First-principles data

Task: estimate the r²SCAN+rVV10 result for the reaction Si-CH3 + HF → Si-F + CH4 of one molecule with one Si-CH3 bond in organosilicate glass (SiCOH) with CH3/Si = 2/3 (Si27C18O45H54 model) (before reaction, with the molecule sitting by one 1.83 Å bond taken as typical, where the attacked silicon bonds to 3 O and 1 C and the departing carbon to 3 H and 1 Si, making angles of 110°, 110° and 113° with the bond) (remark: the glass is a bond-switching model).
Answer: Bader charge on the attacked Si atom 3.16 e, leaving C Bader charge -0.77 e, Bader charge on the F atom of the molecule -0.82 e and Bader charge q(H) of the transferred atom 0.77 e

Q: What does r²SCAN+rVV10 give for the reaction Si-N + CH3OH → Si-OCH3 + H-N of one molecule with one Si-N bond in hydrogenated amorphous silicon carbon nitride (SiCN:H) with 39 at.% H (model composition Si36N22C28H54) (at one 1.79 Å bond picked for a low product, with the attacked Si bonded to 4 N, and the leaving N to 3 Si at angles of 112° and 127° to the bond, in the product) (remark: the glass is a bond-switching model)?
A: The Bader charge on the attacked Si atom is 3.15 e, the leaving N Bader charge is -2.05 e, the Bader charge on the O atom of the molecule is -1.41 e and the Bader charge q(H) of the transferred atom is 0.47 e.

Task: estimate the r²SCAN+rVV10 result for the reaction Si-C + H2O → Si-OH + H-C of one molecule with one Si-C bond in hydrogenated amorphous silicon carbon nitride (SiCN:H) with 21 at.% H (model composition Si46N32C26H28) (at one 1.92 Å bond picked for a low transition state, with the attacked Si bonded to 1 H, 1 N and 2 C, and the leaving C to 1 H and 3 Si at angles of 97°, 112° and 133° to the bond, before the molecule comes) (remark: the glass is a bond-switching model).
Answer: Bader charge on the attacked Si atom 2.80 e and leaving C Bader charge -2.11 e

Task: estimate the r²SCAN+rVV10 result for the reaction Si-H + H2O → Si-OH + H2 of one molecule with one Si-H bond in a-SiN:H with 20 at.% H (Si44N62H26 model) (at one 1.49 Å bond picked for a low transition state, with the attacked Si bonded to 1 H and 3 N, and the leaving H to 1 Si, in the product) (remark: the glass is a bond-switching model).
Answer: Bader charge on the attacked Si atom 3.13 e and Bader charge on the O atom of the molecule -1.48 e

Task: estimate the r²SCAN+rVV10 result for the reaction Si-N + HF → Si-F + H-N of one molecule with one Si-N bond in SiN:H (Si-rich, amorphous, H content 13 at.%, model Si52N56H16) (at one 1.79 Å bond picked for a low product, with the attacked Si bonded to 3 N and 1 Si, and the leaving N to 3 Si at angles of 111° and 128° to the bond, with the molecule beside it, before it reacts) (remark: the glass is a bond-switching model).
Answer: Bader charge on the attacked Si atom 2.22 e, leaving N Bader charge -2.24 e, Bader charge on the F atom of the molecule -0.81 e and Bader charge q(H) of the transferred atom 0.71 e

Task: estimate the r²SCAN+rVV10 result for the reaction Si-O + HF → Si-F + H-O of one molecule with one Si-O bond in fluorosilicate glass (SiOF) with 7% F (modelled as Si36F8O68) (at one 1.63 Å bond picked as typical, with the attacked Si bonded to 4 O, and the leaving O to 2 Si at an angle of 130° to the bond, at the transition state) (remark: the glass is a bond-switching model).
Answer: Bader charge on the attacked Si atom 3.26 e, leaving O Bader charge -1.56 e, Bader charge on the F atom of the molecule -0.81 e and Bader charge q(H) of the transferred atom 0.69 e

Task: estimate the r²SCAN+rVV10 result for the reaction Si-Si + H2O → Si-OH + H-Si of one molecule with one Si-Si bond in hydrogenated amorphous silicon carbide (SiC:H) with 42% H (modelled as Si40C44H60) (at one 2.4 Å bond picked for a low transition state, with the attacked Si bonded to 3 C and 1 Si, and the leaving Si to 3 C and 1 Si at angles of 96°, 101° and 118° to the bond, with the molecule beside it, before it reacts) (remark: the glass is a bond-switching model).
Answer: Bader charge on the attacked Si atom 2.08 e, leaving Si Bader charge 2.01 e, Bader charge on the O atom of the molecule -1.25 e and Bader charge q(H) of the transferred atom 0.61 e

Task: estimate the r²SCAN+rVV10 result for the reaction Si-N + NH3 → Si-NH2 + H-N of one molecule with one Si-N bond in vitreous Si4O5N2 (at one 1.76 Å bond picked as typical, with the attacked Si bonded to 3 O and 1 N, and the leaving N to 3 Si at angles of 111° and 119° to the bond, with the molecule beside it, before it reacts) (remark: a learned potential made the glass).
Answer: Bader charge on the attacked Si atom 3.22 e, leaving N Bader charge -2.31 e, Bader charge on the N atom of the molecule -1.19 e and Bader charge q(H) of the transferred atom 0.42 e